Simulation summary

## RhBi4 in P4/nbm, (110) surface, 19.9 Å film
PBEsol results
calculated band gap: 0.00 eV
experiment: bulk RhBi4 (hexagonal): band gap = 0 eV (a metal, no gap)

## FeNi<sub>3</sub> in No. 166
HSE12s results
calculated band gap: 0.00 eV

## MnIr2Al4, (0001) film, about 13 Å thick (on the ordered crystal's own axes)
PBEsol results
calculated band gap: 0.00 eV

## In<sub>3</sub>MgSn<sub>2</sub>, (010)-oriented slab, about 14 Å thick (on the ordered crystal's own axes), with Sb for the outermost Sn
HSE06 results
calculated band gap: 0.00 eV

## CaMg5InGa in C2/c
r2SCAN results
calculated band gap: 0.00 eV

## Co<sub>3</sub>Ni<sub>2</sub>Pd in No. 123, (1 1 0)-oriented surface, 7.1 Å film
r2SCAN results
calculated band gap: 0.00 eV

## ordered Al<sub>0.5</sub>Ga<sub>0.5</sub>Sb<sub>0.5</sub>As<sub>0.5</sub> in No. 65
PBEsol results
calculated band gap: 0.16 eV

## AuNb in No. 67
HSE06 results
calculated band gap: 0.00 eV

## ScTiGe in P4/nmm
WC results
calculated band gap: 0.00 eV

## HfInNiPt in No. 216, (1 1 0)-oriented surface, 9.0 Å film
HSE06 results
calculated band gap: 0.00 eV

## Al<sub>3</sub>CuY<sub>2</sub> in No. 194
HSE06 results
calculated band gap: 0.00 eV

## ordered Sc<sub>2</sub>LiAl<sub>1.5</sub>Ga<sub>0.5</sub> in No. 38
r2SCAN results
calculated band gap: 0.00 eV

## C40 Ge<sub>2</sub>Ta
MVS results
calculated band gap: 0.00 eV
experiment: band gap = 0 eV (C40, a metal, no gap)

## Ir2CoZn in I-4m2, (100) surface, 5.5 Å film
r2SCAN results
calculated band gap: 0.00 eV

## Ga<sub>3</sub>Hf<sub>4</sub>V in No. 140, (1 0 1)-oriented surface, 11.6 Å film
HSE06 results
calculated band gap: 0.00 eV

## C<sub>3</sub>Nb<sub>2</sub>Y<sub>2</sub> in No. 12, (0 0 1)-oriented surface, 10.9 Å film
r2SCAN results
calculated band gap: 0.00 eV